Simulation summary

formula	case	theory	remark	total ionization cross section at an incident electron energy of 10 eV [Å²]	total ionization cross section at an incident electron energy of 12 eV [Å²]	total ionization cross section at an incident electron energy of 15 eV [Å²]	total ionization cross section at an incident electron energy of 20 eV [Å²]	total ionization cross section at an incident electron energy of 30 eV [Å²]	total ionization cross section at an incident electron energy of 50 eV [Å²]
gaseous CdCl	name: cadmium monochloride	binary-encounter-Bethe (BEB) theory on G0W0 levels//ωB97X-D3(BJ)	not checked against measurements	0.179	0.763	2.12	3.90	6.44	8.30